First-principles data

1. SiC [P63mc], I3 (T2) stacking fault on (0001), repeated every 50 Å: HSE06 on r2SCAN geometries calculated bandgap of the fault-free crystal 3.160 eV
2. adsorbate-free Rh (111) facet, C atom (bonded to H, 2 C and Ru; C-C 1.45 to 1.46 Å, C-Ru 2.09 Å) of intact adsorbed Ru(EtCp)2, at a coverage of 1.01/nm²: r2SCAN ΔSCF on r2SCAN+rVV10 geometries (remark: its lab check passed, but had no case like this; partly dissociated, with a bond stretched by over 18%) Fermi-referenced C 1s XPS binding energy calibrated to a single measured peak 284.08 eV
3. Sc-doped layered hexagonal GaN (45.8% of cation sites, layers held flat), fully relaxed Ga26Sc22N48 supercell, one special quasi-random structure: r2SCAN (remark: not checked against measurements) relative energy with respect to the wurtzite phase 119.9 meV per formula unit
4. amorphous HfO2 surface bearing 6.7 OH groups per nm², inhibitor layer of pivalic acid (bound by tBuCOOH + OH* → C5H9O2* + H2O), 1.19 nm² surface unit cell: r2SCAN+rVV10 (remark: this method missed its lab check on layers' densities and losses; one patch of a glass that a learned potential made) reaction energy per added molecule from 0 to 0.8 per nm² -0.73 eV, reaction energy per added molecule from 0.8 to 1.7 per nm² -0.89 eV, reaction energy per added molecule from 1.7 to 2.5 per nm² -0.80 eV, reaction energy per added molecule from 2.5 to 3.3 per nm² -0.68 eV, reaction energy per added molecule from 3.3 to 4.2 per nm² 0.57 eV
5. pair of neutral Ar and In atoms in vacuum, lowest-energy state found, ratio of the interatomic potential to the unscreened nuclear repulsion: scalar-relativistic r2SCAN (remark: not checked against measurements) screening function at an interatomic distance of 2 Å 0.000589, screening function at an interatomic distance of 2.2 Å 0.000322, screening function at an interatomic distance of 2.4 Å 0.000174, screening function at an interatomic distance of 2.6 Å 9.01e-05, screening function at an interatomic distance of 2.8 Å 4.34e-05, screening function at an interatomic distance of 3 Å 1.79e-05
6. hydroxylated (101) surface of α-cristobalite SiO2, 4.9 OH nm⁻², all single silanols, reaction O-AlMe2* + H2O → O-AlMe(OH)* + CH4 (co-reactant's ligand exchange; following O-H* + AlMe3 → O-AlMe2* + CH4; the grafted Al is bonded to one O and one OH of the surface), surface cell area 1.63 nm²: RPBE//r2SCAN+rVV10 (remark: not checked against measurements; includes a rearrangement after desorption) product desorption energy -0.47 eV
7. amorphous MoO3 with 4.1 × 10¹⁴ OH/cm² (model of Mo native oxide), full inhibitor layer of butanal (bound by butanal → C4H8O*), inhibitor coverage 4.8 nm⁻² (molecules), 1.46 nm² cell: r2SCAN+rVV10 (remark: one patch of a glass that a learned potential made; some protons have moved; this layer may not form) mean interatomic distance of the C-O bonds to the surface 1.41 angstrom, mean interatomic distance of the C-Mo bonds to the surface 2.58 angstrom, mean interatomic distance of the O-Mo bonds to the surface 1.92 angstrom, average Bader charge on each molecule's largest adsorbed fragment 0.29 e, dipole moment change per cell with respect to the uninhibited surface (positive end outward = positive) 1.36 e Å
8. gaseous MoFCl2, name: dichlorofluoromolybdenum: ωB97X-D3(BJ) harmonic frequency 1 of 6 (lowest to highest) 94 cm⁻¹, harmonic frequency 2 of 6 (lowest to highest) 102 cm⁻¹, harmonic frequency 3 of 6 (lowest to highest) 146 cm⁻¹, harmonic frequency 4 of 6 (lowest to highest) 410 cm⁻¹, harmonic frequency 5 of 6 (lowest to highest) 455 cm⁻¹, harmonic frequency 6 of 6 (lowest to highest) 700 cm⁻¹
9. polar orthorhombic (Pca21) ZrO2 with Zn on 3.12% of the cation sites and Mo on 3.12% of the cation sites, stress-free, one quasi-random Zr30ZnMoO64 cell, single domain, axis 1 the long one and 3 along the polarization as counted from fluorite: HSE06 (remark: not checked against measurements) piezoelectric stress coefficient e33 -1.75 C/m², piezoelectric stress coefficient e31 -2.95 C/m², piezoelectric stress coefficient e32 -2.14 C/m², piezoelectric stress coefficient e15 -0.47 C/m², piezoelectric stress coefficient e24 0.52 C/m²
10. a-InGaZnO4 cooled at a rate of 3 × 10¹² K/s, O atom (bonded to 1 In and 2 Ga; to 1 In, 2 Ga and 1 Zn without the defect; 2.75 Å from the defect) at interstitial H (charge +1; as a hydroxyl; nearest metals Ga at 2.3 Å, Ga at 2.7 Å, In at 2.8 Å, Zn at 2.9 Å and In at 3.0 Å): LAK on r2SCAN geometries (remark: such values missed their lab check; a learned potential made the glass; includes a lasting rearrangement of the glass; the sign means little, as η is near 1) ¹⁷O quadrupole coupling constant (C_Q) 4.20 MHz
11. the reaction SiHCl3* → SiHCl2* + Cl* on Ni(111): harmonic transition-state theory on r2SCAN+rVV10//rev-vdW-DF2 (remark: the same calculation in rev-vdW-DF2 missed its lab check on barriers; it probably has a faster way to split; the saddle is mainly another motion than the bond's breaking) log10 of the forward rate coefficient in s⁻¹ at 200 °C 9.5, log10 of the forward rate coefficient in s⁻¹ at 300 °C 10.0, log10 of the forward rate coefficient in s⁻¹ at 400 °C 10.4, log10(k_rev/s⁻¹) at 300 °C, per site at unit coverages -6.1, common logarithm of the reaction probability per molecule striking the surface from the gas at 300 °C -1.4
12. sinoite (Si2N2O), F_{O}-V_{N} complex, charge -1, spin 1/2, about C1 symmetry, nucleus: Si with 3 N at 1.75 to 1.77 Å and 1 Si at 2.51 Å, 2.51 Å from the atom with the most spin: HSE06 (remark: the isotropic part lacks core polarization) ²⁹Si a_iso -523 MHz, anisotropic HF interaction constant b for ²⁹Si (defined by A∥ = a + 2b) -22.2 MHz
13. SiCl4 adsorbed on the clean anatase TiO2(101) surface, coverage 0.86 × 10¹⁴ cm⁻², molecular state: r2SCAN+rVV10 (remark: at best metastable, as a reacted form is lower in r2SCAN+rVV10) shortest bond from adsorbate Cl to surface Ti 3.03 angstrom, largest change in Si-Cl bond length on adsorption 0.019 angstrom
14. AlN, C_{Al}, charge +2, spin 1/2, about Cs symmetry, nucleus: Al with 4 N at 1.89 to 1.90 Å, 4.61 Å from the atom with the most spin, mean of 2 alike: PBEsol on HSE06 geometries ²⁷Al C_Q 1.59 MHz, atomic spin population (Voronoi partitioning) 0.005 electrons
15. gas-phase negative ion formation via e⁻ + ReOF3 → ReF3 + O⁻: r2SCAN-D4//ωB97X-D3(BJ) (remark: not checked against measurements) 0 K thermochemical limit for the reaction 5.04 eV
16. gas-phase dissociative ionization e⁻ + WCp2H2 → WCpH2 + Cp⁺ + 2 e⁻: PBE0-D3(BJ)//ωB97X-D3(BJ) (remark: not checked against measurements; a ground state's spin is unsure) 0 K thermochemical limit for the reaction 13.68 eV